Calculated properties

| Formula | Space group | System | experiment | Theory | Remark | Result |
|---|---|---|---|---|---|---|
| CSe2 | No. 60 | - | - | PBEsol+D3 | - | directionally averaged hole effective mass (harmonic mean) 0.673 mₑ |
| MnS | No. 136 | 5 GPa | MnS (α, Fm-3m) at ambient pressure: ordered moment 5 μB (for Mn, low temperature, neutron diffraction) | r²SCAN | - | directionally averaged hole effective mass (harmonic mean) 1.369 mₑ; maximum site-projected spin moment 3.865 μ_B |
| SrPb2SnTe4 | No. 123 | applied [110]–[001] shear of +2.25% | - | r²SCAN | - | directionally averaged hole effective mass (harmonic mean) 0.174 mₑ; strain energy E_s 0.720 meV atom⁻¹; shear stress σ_s 0.295 GPa |
| Fr2AsOF5 | No. 107 | uniaxial strain ∥ [110]: -2.4%, transverse dimensions constant | - | r2SCAN+D4 | doubtful | directionally averaged hole effective mass (harmonic mean) 2.454 mₑ |
| ZnInAsTe | R3m | - | - | DFT-LDA | doubtful: the gap is so narrow that the bands may be inverted | directionally averaged hole effective mass (harmonic mean) 0.392 mₑ |
| K2PbCl4 | No. 12 | - | - | r²SCAN | - | directionally averaged hole effective mass (harmonic mean) 1.275 mₑ; VRH shear modulus G 8.64 GPa; Hill-averaged Young's modulus 22.17 GPa; Hill-averaged Poisson ratio 0.283; longitudinal sound speed in the polycrystalline material 2.970 km s⁻¹ |
| Al2TaNbO8 | Pnc2 | at 12 GPa | - | GGA-PBEsol | doubtful | directionally averaged hole effective mass (harmonic mean) 1.406 mₑ |
| MgV2O5 | No. 63 | uniaxial [001] strain of +2.4% | - | GGA-PBEsol | - | directionally averaged hole effective mass (harmonic mean) 5.101 mₑ; maximum site-projected spin moment 0.985 μ_B; strain energy E_s 2.180 meV atom⁻¹; σ (uniaxial, tension positive) 2.453 GPa |